DFT results

According to MACE-MPA-0 (machine-learned potential), P substituting for As (site 2 of 3) in Sr2MnCu3As4 in P-4m2 (1 in 16) (remark: not the ground state) has a ΔE_sub of 0.01 eV.

At the SevenNet-l3i5 (machine-learned potential) level, a (001)-oriented surface of LaSn in #63 (film thickness 11.0 Å) shows a surface energy γ of 0.58 J/m².

At the PET-MAD-S 1.6 (machine-learned potential) level, Mo_Ni⁰ (site 1 of 2) in D022 MoNi3 in #139 (Mo-rich limit, 36-atom supercell) shows a defect formation enthalpy ΔHf of 0.93 eV.

According to r2SCAN, YGa3Al2 in #164 has a unit-cell edge length a of 4.520 angstrom and a cell parameter along the c axis of 6.261 angstrom.

According to HSE06, MgPbSSe in P2/m has a volume of 23.4 A^3/atom.

According to r²SCAN+D3(BJ)-ATM, Mg2Ru2P in #12 has a N(E) within ~0.4 eV of EF of 0.332 states/eV per atom.

At the HSE12+SOC level, a (110)-oriented surface of RbAlS2 in #40 (film thickness 7.8 Å) shows a computed energy gap of 3.85 eV.

At the PBEsol level, Mg_Ni in 2H-BaNiO3 in #194 (1/6 substitution) shows a ΔE_sub of -0.86 eV.

According to r2SCAN, V_S⁰ (next to 3 Cd and 1 Zn) in Cd4Zn2S3Te3 in #1 (24 atoms per supercell) has an average displacement of first-nearest-neighbor atoms away from the defect site of 0.023 angstrom and a displacement d_max of the most displaced host atom of 0.883 angstrom.

According to r2SCAN, the (11-20) surface of Nb2Ru in P-3m1 (4.5 Å film) has a surface energy γ of 2.39 J/m².

According to r2SCAN, a (100)-oriented surface of ordered AgIn0.5Ga0.5SeTe in #5 (film thickness 12.5 Å) has a computed energy gap of 0.44 eV.

According to SCAN+rVV10, Bi_Pt in SnPtS3Se in #12 (1/8 substitution) has a computed widest DOS gap near the Fermi level EF of 0.718 eV and a computed ε(lowest unoccupied) − ε(highest occupied) of 0.000 eV.

At the r2SCAN level, Zn_Li in LiTlSSe in #24 (10% Zn doping) shows a unit-cell edge length a of 5.797 angstrom, a lattice constant b of 5.931 angstrom, a cell parameter along the c axis of 11.90 angstrom, an avg. dopant–NN distance (4 neighbors) of 2.408 angstrom and a relative variation of the volume per atom of 0.489 %.

At the SevenNet-0 (machine-learned potential) level, CaCuO2 in Cmmm shows a GH of 58.06 GPa, a Young's modulus (Voigt–Reuss–Hill average) of 148.9 GPa, an elastic stiffness constant C11 of 268.3 GPa, an elastic stiffness constant C12 of 145.2 GPa, an elastic stiffness constant C13 of 30.11 GPa and an elastic stiffness constant C33 of 159.9 GPa.

At the HSE06 level, Ge_Pt⁰ (site 3 of 3) in Pt5NiGe3 in #8 (27-atom host supercell, chemical potentials taken from the elemental phases) (remark: doubtful: it includes the strain energy of another functional's geometry) shows a defect formation enthalpy ΔHf of 2.61 eV.

According to HSE06, the (010) surface of Ag2HgGeS3Se in Cm (11.9 Å film) has an ionization energy of 6.58 eV.